Calculated properties

compound, space group, case, functional, result
InMg2N4P, "Pmn21, orthorhombic", "Hg replacing In (Hg_In), site fraction 1/8", r2SCAN, lattice constant a 6.467 Å; lattice constant b 5.656 Å; lattice constant c 5.233 Å; mean distance from the doped site to its 4 nearest neighbours 2.318 Å; change in volume per atom 0.471 %
Ga4SiSr2Zn3, "P-4m2, tetragonal", -, r2SCAN+rVV10, density of states within about 0.4 eV of the Fermi level 0.300 states/eV per atom
Cu5Zn6, Immm, "(001) surface, 11.3 Å film", PBEsol, density of states within about 0.2 eV of the Fermi level 0.275 states/eV per atom
rubidium indium molybdate (RbInMo2O8), "P-3m1, trigonal", "F replacing O (F_O) (1-fold site), site fraction 1/24", r2SCAN, net spin moment of the cell 1 μB
Pt6Cu5As, Immm, "neutral Pt-on-Cu antisite (site 1 of 3), 36-atom cell", HSE06, density of states within about 0.4 eV of the Fermi level 0.319 states/eV per atom
wolframite-type scandium tantalate(110) surface, -, film thickness 11.0 Å, HSE03, ionization energy 7.3 eV
Hf2S7SeZr2, "Cm, monoclinic", "two-dimensional (2D) nanosheet, 1 layer thick", LDA, computed smallest direct gap 0.831 eV
Ta4GaAlC2, P-6m2, "(11-20) surface, 7.7 Å film", PBEsol, work function 3.9 eV
MgO4Zn3, "Cc, monoclinic", "Cu replacing Zn (Cu_Zn) (site 3 of 3), site fraction 1/12", r2SCAN, substitution energy 2.6 eV
SnGe8Si3, Pm, "neutral Ge vacancy (site 5 of 8), 24-atom cell", r2SCAN, largest shift of a host atom 2.248 Å
K4N6O12Ru, "R-3, rhombohedral", "neutral O-site vacancy (V_O) (4-fold site), 46-atom cell, μ_i = μ_i(pure element)", MACE-MPA-0 (machine-learned potential), formation energy 2.3 eV
CsHgNaTe2, "C2/m, monoclinic", "S replacing Te (S_Te), site fraction 1/12", HSE06, lattice constant a 7.182 Å; lattice constant b 16.21 Å; lattice constant c 6.987 Å; mean distance from the doped site to its nearest neighbour 2.337 Å; change in volume per atom -1.557 %
B1 aluminum nitride, -, "Cr replacing Al (Cr_Al), site fraction 1/27", PET-OMat-S+D3(BJ) (machine-learned potential), substitution energy 2.0 eV
SrAg2GaGe, I4mm, "Zn substituting for Ag, 1 in 10", HSE06, density of states within about 0.4 eV of the Fermi level 0.315 states/eV per atom
Ga3AlBAs5, Imm2, -, HSE06, mean electron effective mass 0.17 m_e
BaGe3Pt(100) surface, "I4mm, tetragonal", film thickness 4.6 Å, HSE06, computed band gap 0.0 eV